Computed values

- gaseous Ge(OMe)3, name: trimethoxogermanium: G0W0@ωB97X-D3(BJ)//ωB97X-D3(BJ) (remark: not checked against measurements) binding energy of the occupied level numbered 13 from the HOMO, degenerate sets counted once 15.5 eV, binding energy of the occupied level numbered 14 from the HOMO, degenerate sets counted once 16.1 eV, binding energy of the occupied level numbered 15 from the HOMO, degenerate sets counted once 17.9 eV, binding energy of the occupied level numbered 16 from the HOMO, degenerate sets counted once 22.3 eV, binding energy of the occupied level numbered 17 from the HOMO, degenerate sets counted once 30.4 eV, binding energy of the occupied level numbered 18 from the HOMO, degenerate sets counted once 31.1 eV
- gaseous InCl(NH2), name: amidochloroindium: G0W0@ωB97X-D3(BJ)//ωB97X-D3(BJ) (remark: not checked against measurements) binding energy of the occupied level numbered 13 from the HOMO, degenerate sets counted once 25.2 eV, binding energy of the occupied level numbered 14 from the HOMO, degenerate sets counted once 26.6 eV
- gaseous OsOF3, name: trifluorooxoosmium: G0W0@ωB97X-D3(BJ)//ωB97X-D3(BJ) (remark: not checked against measurements) binding energy of the occupied level numbered 13 from the HOMO, degenerate sets counted once 18.1 eV, binding energy of the occupied level numbered 14 from the HOMO, degenerate sets counted once 18.4 eV, binding energy of the occupied level numbered 15 from the HOMO, degenerate sets counted once 18.9 eV, binding energy of the occupied level numbered 16 from the HOMO, degenerate sets counted once 31.6 eV, binding energy of the occupied level numbered 17 from the HOMO, degenerate sets counted once 36.9 eV, binding energy of the occupied level numbered 18 from the HOMO, degenerate sets counted once 37.6 eV
- gaseous Ge(dmamp)2, name: bis(1-dimethylamino-2-methyl-2-propoxo)germanium: G0W0@ωB97X-D3(BJ)//ωB97X-D3(BJ) binding energy of the occupied level numbered 13 from the HOMO, degenerate sets counted once 13.5 eV, binding energy of the occupied level numbered 14 from the HOMO, degenerate sets counted once 13.8 eV, binding energy of the occupied level numbered 15 from the HOMO, degenerate sets counted once 14.2 eV, binding energy of the occupied level numbered 16 from the HOMO, degenerate sets counted once 14.6 eV, binding energy of the occupied level numbered 17 from the HOMO, degenerate sets counted once 15.0 eV, binding energy of the occupied level numbered 18 from the HOMO, degenerate sets counted once 16.0 eV
- gaseous Rh(C2H4)(CO), name: carbonyl(ethylene)rhodium: G0W0@ωB97X-D3(BJ)//ωB97X-D3(BJ) (remark: not checked against measurements) binding energy of the occupied level numbered 13 from the HOMO, degenerate sets counted once 18.6 eV, binding energy of the occupied level numbered 14 from the HOMO, degenerate sets counted once 19.5 eV, binding energy of the occupied level numbered 15 from the HOMO, degenerate sets counted once 24.3 eV, binding energy of the occupied level numbered 16 from the HOMO, degenerate sets counted once 34.4 eV
- gaseous Ta(NEt)Br3, name: tribromo(ethylimido)tantalum: G0W0@ωB97X-D3(BJ)//ωB97X-D3(BJ) (remark: not checked against measurements) binding energy of the occupied level numbered 13 from the HOMO, degenerate sets counted once 19.9 eV, binding energy of the occupied level numbered 14 from the HOMO, degenerate sets counted once 23.2 eV, binding energy of the occupied level numbered 15 from the HOMO, degenerate sets counted once 23.8 eV, binding energy of the occupied level numbered 16 from the HOMO, degenerate sets counted once 26.6 eV
- gaseous Co(C2H4), name: (ethylene)cobalt: G0W0@ωB97X-D3(BJ)//ωB97X-D3(BJ) (remark: not checked against measurements; a ground state's spin is unsure; spin-contaminated) binding energy of the occupied level numbered 13 from the HOMO, degenerate sets counted once 14.8 eV, binding energy of the occupied level numbered 14 from the HOMO, degenerate sets counted once 14.9 eV, binding energy of the occupied level numbered 15 from the HOMO, degenerate sets counted once 16.1 eV, binding energy of the occupied level numbered 16 from the HOMO, degenerate sets counted once 19.5 eV, binding energy of the occupied level numbered 17 from the HOMO, degenerate sets counted once 19.8 eV, binding energy of the occupied level numbered 18 from the HOMO, degenerate sets counted once 24.4 eV
- gaseous HfF4(NCMe), name: (acetonitrile)tetrafluorohafnium: G0W0@ωB97X-D3(BJ)//ωB97X-D3(BJ) (remark: not checked against measurements) binding energy of the occupied level numbered 13 from the HOMO, degenerate sets counted once 35.1 eV
- gaseous Mo(CO)(PH3), name: carbonyl(phosphine)molybdenum: G0W0@ωB97X-D3(BJ)//ωB97X-D3(BJ) (remark: not checked against measurements; a ground state's spin is unsure) binding energy of the occupied level numbered 13 from the HOMO, degenerate sets counted once 14.3 eV, binding energy of the occupied level numbered 14 from the HOMO, degenerate sets counted once 16.6 eV, binding energy of the occupied level numbered 15 from the HOMO, degenerate sets counted once 21.1 eV, binding energy of the occupied level numbered 16 from the HOMO, degenerate sets counted once 31.7 eV
- gaseous Ir(C5Me5)(C2H4), name: (ethylene)(pentamethylcyclopentadienyl)iridium: G0W0@ωB97X-D3(BJ)//ωB97X-D3(BJ) (remark: not checked against measurements) binding energy of the occupied level numbered 13 from the HOMO, degenerate sets counted once 13.9 eV, binding energy of the occupied level numbered 14 from the HOMO, degenerate sets counted once 14.1 eV, binding energy of the occupied level numbered 15 from the HOMO, degenerate sets counted once 14.7 eV, binding energy of the occupied level numbered 16 from the HOMO, degenerate sets counted once 14.8 eV, binding energy of the occupied level numbered 17 from the HOMO, degenerate sets counted once 15.3 eV, binding energy of the occupied level numbered 18 from the HOMO, degenerate sets counted once 15.7 eV
- gaseous BMe2(AsH3), name: (arsine)dimethylboron: G0W0@ωB97X-D3(BJ)//ωB97X-D3(BJ) (remark: not checked against measurements) binding energy of the occupied level numbered 13 from the HOMO, degenerate sets counted once 21.4 eV, binding energy of the occupied level numbered 14 from the HOMO, degenerate sets counted once 21.5 eV, binding energy of the occupied level numbered 15 from the HOMO, degenerate sets counted once 21.6 eV, binding energy of the occupied level numbered 16 from the HOMO, degenerate sets counted once 22.5 eV
- gaseous Cr(CO)4(PF3), name: tetracarbonyl(trifluorophosphine)chromium: G0W0@ωB97X-D3(BJ)//ωB97X-D3(BJ) (remark: not checked against measurements) binding energy of the occupied level numbered 13 from the HOMO, degenerate sets counted once 18.5 eV, binding energy of the occupied level numbered 14 from the HOMO, degenerate sets counted once 18.7 eV, binding energy of the occupied level numbered 15 from the HOMO, degenerate sets counted once 19.1 eV, binding energy of the occupied level numbered 16 from the HOMO, degenerate sets counted once 19.4 eV, binding energy of the occupied level numbered 17 from the HOMO, degenerate sets counted once 19.6 eV, binding energy of the occupied level numbered 18 from the HOMO, degenerate sets counted once 22.6 eV
- gaseous GeF4(py), name: tetrafluoro(pyridine)germanium: G0W0@ωB97X-D3(BJ)//ωB97X-D3(BJ) binding energy of the occupied level numbered 13 from the HOMO, degenerate sets counted once 16.3 eV, binding energy of the occupied level numbered 14 from the HOMO, degenerate sets counted once 16.7 eV, binding energy of the occupied level numbered 15 from the HOMO, degenerate sets counted once 16.7 eV, binding energy of the occupied level numbered 16 from the HOMO, degenerate sets counted once 17.4 eV, binding energy of the occupied level numbered 17 from the HOMO, degenerate sets counted once 17.6 eV, binding energy of the occupied level numbered 18 from the HOMO, degenerate sets counted once 19.0 eV
- gaseous MoPhF5, name: pentafluoro(phenyl)molybdenum: G0W0@ωB97X-D3(BJ)//ωB97X-D3(BJ) (remark: not checked against measurements) binding energy of the occupied level numbered 13 from the HOMO, degenerate sets counted once 15.9 eV, binding energy of the occupied level numbered 14 from the HOMO, degenerate sets counted once 16.4 eV, binding energy of the occupied level numbered 15 from the HOMO, degenerate sets counted once 17.1 eV, binding energy of the occupied level numbered 16 from the HOMO, degenerate sets counted once 17.4 eV, binding energy of the occupied level numbered 17 from the HOMO, degenerate sets counted once 18.0 eV, binding energy of the occupied level numbered 18 from the HOMO, degenerate sets counted once 18.0 eV
- gaseous TaEtCl4, name: tetrachloro(ethyl)tantalum: G0W0@ωB97X-D3(BJ)//ωB97X-D3(BJ) (remark: not checked against measurements) binding energy of the occupied level numbered 13 from the HOMO, degenerate sets counted once 14.5 eV, binding energy of the occupied level numbered 14 from the HOMO, degenerate sets counted once 15.4 eV, binding energy of the occupied level numbered 15 from the HOMO, degenerate sets counted once 16.1 eV, binding energy of the occupied level numbered 16 from the HOMO, degenerate sets counted once 20.7 eV, binding energy of the occupied level numbered 17 from the HOMO, degenerate sets counted once 24.5 eV, binding energy of the occupied level numbered 18 from the HOMO, degenerate sets counted once 24.6 eV
- gaseous MnCl(CO)2, name: dicarbonylchloromanganese: G0W0@ωB97X-D3(BJ)//ωB97X-D3(BJ) (remark: not checked against measurements) binding energy of the occupied level numbered 13 from the HOMO, degenerate sets counted once 15.7 eV, binding energy of the occupied level numbered 14 from the HOMO, degenerate sets counted once 16.3 eV, binding energy of the occupied level numbered 15 from the HOMO, degenerate sets counted once 16.6 eV, binding energy of the occupied level numbered 16 from the HOMO, degenerate sets counted once 16.9 eV, binding energy of the occupied level numbered 17 from the HOMO, degenerate sets counted once 19.8 eV, binding energy of the occupied level numbered 18 from the HOMO, degenerate sets counted once 23.2 eV
- gaseous SiH3(NsBu2), name: (di-sec-butylamino)silane (DSBAS): G0W0@ωB97X-D3(BJ)//ωB97X-D3(BJ) binding energy of the occupied level numbered 13 from the HOMO, degenerate sets counted once 16.4 eV, binding energy of the occupied level numbered 14 from the HOMO, degenerate sets counted once 17.3 eV, binding energy of the occupied level numbered 15 from the HOMO, degenerate sets counted once 18.8 eV, binding energy of the occupied level numbered 16 from the HOMO, degenerate sets counted once 19.5 eV
- gaseous BMe2(OCH2CF3), name: dimethyl(2,2,2-trifluoroethoxy)borane: G0W0@ωB97X-D3(BJ)//ωB97X-D3(BJ) binding energy of the occupied level numbered 13 from the HOMO, degenerate sets counted once 16.8 eV, binding energy of the occupied level numbered 14 from the HOMO, degenerate sets counted once 17.1 eV, binding energy of the occupied level numbered 15 from the HOMO, degenerate sets counted once 18.1 eV, binding energy of the occupied level numbered 16 from the HOMO, degenerate sets counted once 19.4 eV
- gaseous NiPr, name: isopropylnitrene: G0W0@ωB97X-D3(BJ)//ωB97X-D3(BJ) (remark: not checked against measurements) binding energy of the occupied level numbered 13 from the HOMO, degenerate sets counted once 19.2 eV, binding energy of the occupied level numbered 14 from the HOMO, degenerate sets counted once 22.7 eV, binding energy of the occupied level numbered 15 from the HOMO, degenerate sets counted once 23.0 eV, binding energy of the occupied level numbered 16 from the HOMO, degenerate sets counted once 23.9 eV, binding energy of the occupied level numbered 17 from the HOMO, degenerate sets counted once 26.8 eV, binding energy of the occupied level numbered 18 from the HOMO, degenerate sets counted once 28.1 eV
- gaseous Ni(EtCp)H, name: (ethylcyclopentadienyl)hydridonickel: G0W0@ωB97X-D3(BJ)//ωB97X-D3(BJ) (remark: not checked against measurements) binding energy of the occupied level numbered 13 from the HOMO, degenerate sets counted once 12.0 eV, binding energy of the occupied level numbered 14 from the HOMO, degenerate sets counted once 12.3 eV, binding energy of the occupied level numbered 15 from the HOMO, degenerate sets counted once 12.4 eV, binding energy of the occupied level numbered 16 from the HOMO, degenerate sets counted once 12.4 eV, binding energy of the occupied level numbered 17 from the HOMO, degenerate sets counted once 12.6 eV, binding energy of the occupied level numbered 18 from the HOMO, degenerate sets counted once 12.8 eV
- gaseous Fe(NO), name: nitrosyliron: G0W0@ωB97X-D3(BJ)//ωB97X-D3(BJ) (remark: not checked against measurements; a ground state's spin is unsure; spin-contaminated) binding energy of the occupied level numbered 13 from the HOMO, degenerate sets counted once 22.8 eV, binding energy of the occupied level numbered 14 from the HOMO, degenerate sets counted once 34.9 eV, binding energy of the occupied level numbered 15 from the HOMO, degenerate sets counted once 36.1 eV
- gaseous Si(OMe)3(OiPr), name: isopropoxytrimethoxysilane: G0W0@ωB97X-D3(BJ)//ωB97X-D3(BJ) binding energy of the occupied level numbered 13 from the HOMO, degenerate sets counted once 15.4 eV, binding energy of the occupied level numbered 14 from the HOMO, degenerate sets counted once 15.5 eV, binding energy of the occupied level numbered 15 from the HOMO, degenerate sets counted once 15.7 eV, binding energy of the occupied level numbered 16 from the HOMO, degenerate sets counted once 16.6 eV, binding energy of the occupied level numbered 17 from the HOMO, degenerate sets counted once 17.0 eV, binding energy of the occupied level numbered 18 from the HOMO, degenerate sets counted once 18.0 eV
- gaseous SiPhCl2, name: dichloro(phenyl)silicon: G0W0@ωB97X-D3(BJ)//ωB97X-D3(BJ) (remark: not checked against measurements) binding energy of the occupied level numbered 13 from the HOMO, degenerate sets counted once 14.3 eV, binding energy of the occupied level numbered 14 from the HOMO, degenerate sets counted once 14.9 eV, binding energy of the occupied level numbered 15 from the HOMO, degenerate sets counted once 15.5 eV, binding energy of the occupied level numbered 16 from the HOMO, degenerate sets counted once 15.7 eV, binding energy of the occupied level numbered 17 from the HOMO, degenerate sets counted once 16.6 eV, binding energy of the occupied level numbered 18 from the HOMO, degenerate sets counted once 16.9 eV
- gaseous SiMe2(SH), name: dimethyl(sulfanyl)silicon: G0W0@ωB97X-D3(BJ)//ωB97X-D3(BJ) (remark: not checked against measurements) binding energy of the occupied level numbered 13 from the HOMO, degenerate sets counted once 22.4 eV, binding energy of the occupied level numbered 14 from the HOMO, degenerate sets counted once 23.1 eV
- gaseous AlH(NMe2), name: (dimethylamido)hydridoaluminium: G0W0@ωB97X-D3(BJ)//ωB97X-D3(BJ) (remark: not checked against measurements) binding energy of the occupied level numbered 13 from the HOMO, degenerate sets counted once 22.9 eV, binding energy of the occupied level numbered 14 from the HOMO, degenerate sets counted once 27.4 eV
- gaseous SiOBr, name: bromooxosilicon: G0W0@ωB97X-D3(BJ)//ωB97X-D3(BJ) (remark: not checked against measurements) binding energy of the occupied level numbered 13 from the HOMO, degenerate sets counted once 29.5 eV
- gaseous Mo(vinyl)F5, name: pentafluoro(vinyl)molybdenum: G0W0@ωB97X-D3(BJ)//ωB97X-D3(BJ) (remark: not checked against measurements) binding energy of the occupied level numbered 13 from the HOMO, degenerate sets counted once 18.2 eV, binding energy of the occupied level numbered 14 from the HOMO, degenerate sets counted once 18.2 eV, binding energy of the occupied level numbered 15 from the HOMO, degenerate sets counted once 20.1 eV, binding energy of the occupied level numbered 16 from the HOMO, degenerate sets counted once 25.3 eV, binding energy of the occupied level numbered 17 from the HOMO, degenerate sets counted once 36.3 eV, binding energy of the occupied level numbered 18 from the HOMO, degenerate sets counted once 37.1 eV
- gaseous Nb(OEt)2, name: diethoxoniobium: G0W0@ωB97X-D3(BJ)//ωB97X-D3(BJ) (remark: not checked against measurements) binding energy of the occupied level numbered 13 from the HOMO, degenerate sets counted once 20.0 eV, binding energy of the occupied level numbered 14 from the HOMO, degenerate sets counted once 20.4 eV, binding energy of the occupied level numbered 15 from the HOMO, degenerate sets counted once 23.8 eV, binding energy of the occupied level numbered 16 from the HOMO, degenerate sets counted once 29.6 eV, binding energy of the occupied level numbered 17 from the HOMO, degenerate sets counted once 30.2 eV, binding energy of the occupied level numbered 18 from the HOMO, degenerate sets counted once 38.4 eV
- gaseous P(OH)(OiPr)2, name: hydroxydiisopropoxyphosphine: G0W0@ωB97X-D3(BJ)//ωB97X-D3(BJ) binding energy of the occupied level numbered 13 from the HOMO, degenerate sets counted once 14.6 eV, binding energy of the occupied level numbered 14 from the HOMO, degenerate sets counted once 15.1 eV, binding energy of the occupied level numbered 15 from the HOMO, degenerate sets counted once 15.8 eV, binding energy of the occupied level numbered 16 from the HOMO, degenerate sets counted once 17.3 eV, binding energy of the occupied level numbered 17 from the HOMO, degenerate sets counted once 17.9 eV, binding energy of the occupied level numbered 18 from the HOMO, degenerate sets counted once 19.3 eV
- gaseous AlH(NEtMe), name: (ethylmethylamido)hydridoaluminium: G0W0@ωB97X-D3(BJ)//ωB97X-D3(BJ) (remark: not checked against measurements) binding energy of the occupied level numbered 13 from the HOMO, degenerate sets counted once 19.7 eV, binding energy of the occupied level numbered 14 from the HOMO, degenerate sets counted once 21.4 eV, binding energy of the occupied level numbered 15 from the HOMO, degenerate sets counted once 24.1 eV, binding energy of the occupied level numbered 16 from the HOMO, degenerate sets counted once 27.4 eV
- gaseous Hf(OEt)4, name: tetraethoxohafnium: G0W0@ωB97X-D3(BJ)//ωB97X-D3(BJ) (remark: not checked against measurements) binding energy of the occupied level numbered 13 from the HOMO, degenerate sets counted once 29.7 eV
- gaseous Cr(C2H4)(CO)5, name: pentacarbonyl(ethylene)chromium: G0W0@ωB97X-D3(BJ)//ωB97X-D3(BJ) (remark: not checked against measurements) binding energy of the occupied level numbered 13 from the HOMO, degenerate sets counted once 16.9 eV, binding energy of the occupied level numbered 14 from the HOMO, degenerate sets counted once 18.7 eV, binding energy of the occupied level numbered 15 from the HOMO, degenerate sets counted once 19.4 eV, binding energy of the occupied level numbered 16 from the HOMO, degenerate sets counted once 20.2 eV, binding energy of the occupied level numbered 17 from the HOMO, degenerate sets counted once 24.9 eV, binding energy of the occupied level numbered 18 from the HOMO, degenerate sets counted once 34.5 eV